Computed values

| Formula | Case | Method | Remark | Result |
|---|---|---|---|---|
| amorphous InGaZnO4 of low density (5.53 g/cm³) | Ga atom (bonded to 4 O; 3.82 Å from the defect) at an O vacancy (charge 0; the missing O was bonded to 1 In and 2 Ga; nearest metals Ga at 1.6 Å, In at 1.7 Å, Ga at 2.5 Å, Zn at 3.0 Å and Ga at 3.5 Å) | LAK on r²SCAN geometries | such values missed their lab check; a learned potential made the glass | quadrupole coupling C_Q of ⁷¹Ga -10.0 MHz |
| amorphous In-Ga-Zn oxide (In:Ga:Zn = 1:3:2) | Ga atom (bonded to 4 O at 1.84 to 1.86 Å), defect-free, quenched sample 5 | LAK on r²SCAN geometries | such values missed their lab check; a learned potential made the glass | quadrupole coupling C_Q of ⁷¹Ga -10.4 MHz |
| Ga<sub>2</sub>O<sub>3</sub> in the amorphous state | Ga atom (with a share of the trapped electrons; neighbours O at 1.90, 1.90 and 1.93 Å; nearest metal Ga at 2.60 Å; 1.36 Å from the defect) at an O vacancy (charge 0; the missing O was bonded to 3 Ga; nearest metals Ga at 1.4 Å, Ga at 1.6 Å, Ga at 2.1 Å, Ga at 3.0 Å and Ga at 3.4 Å) | LAK on r²SCAN geometries | such values missed their lab check; a learned potential made the glass | quadrupole coupling C_Q of ⁷¹Ga -19.8 MHz; field-gradient asymmetry η 0.72 |
| amorphous In-Ga-Zn oxide (In:Ga:Zn = 2:1:1) | Ga atom (bonded to 5 O; 2.94 Å from the defect) at interstitial H (charge -1; as a hydroxyl; nearest metals In at 2.7 Å, In at 2.8 Å, In at 2.9 Å, Ga at 2.9 Å and Ga at 2.9 Å) | LAK on r²SCAN geometries | such values missed their lab check; a learned potential made the glass; metals trap two of the electrons, and in HSE06 such forms are almost never as stable as charge +1; includes a lasting rearrangement of the glass | quadrupole coupling C_Q of ⁷¹Ga 11.8 MHz |
| amorphous multicomponent oxide with In, Ga and Zn cations in a mole ratio of 2:2:1 | Ga atom (bonded to 4 O; 3.61 Å from the defect) at interstitial H (charge -1; as H on metal; nearest metals Zn at 1.6 Å, In at 1.9 Å, In at 3.0 Å, Zn at 3.3 Å and Zn at 3.3 Å) | r²SCAN | such values missed their lab check; a learned potential made the glass; usually not the lowest form at this charge; includes a lasting rearrangement of the glass | quadrupole coupling C_Q of ⁷¹Ga 21.2 MHz; field-gradient asymmetry η 0.26 |
| amorphous multicomponent oxide with In, Ga and Zn cations in a mole ratio of 4:2:3 | Ga atom (bonded to 4 O; to 5 O without the defect; 2.50 Å from the defect) at an O vacancy (charge +2; the missing O was bonded to 2 In, 1 Ga and 1 Zn; nearest metals Zn at 2.0 Å, In at 2.3 Å, In at 2.4 Å, Ga at 2.5 Å and Ga at 2.7 Å) | LAK on r²SCAN geometries | such values missed their lab check; a learned potential made the glass | quadrupole coupling C_Q of ⁷¹Ga 35.6 MHz |
| amorphous indium gallium oxide with an atomic In:Ga ratio of 1:1 | Ga atom (bonded to 4 O at 1.80 to 1.96 Å), non-defective cell, melt-quench realization 3 | r²SCAN with semicore states | such values missed their lab check; a learned potential made the glass | quadrupole coupling C_Q of ⁷¹Ga 25.1 MHz |
| amorphous indium gallium oxide with an atomic In:Ga ratio of 3:1 | Ga atom (bonded to 5 O; 2.67 Å from the defect) at interstitial H (charge +1; as a hydroxyl; nearest metals In at 2.4 Å, Ga at 2.7 Å, In at 2.7 Å, In at 2.8 Å and In at 2.9 Å) | LAK on r²SCAN geometries | such values missed their lab check; a learned potential made the glass; the sign means little, as η is near 1 | quadrupole coupling C_Q of ⁷¹Ga -7.9 MHz |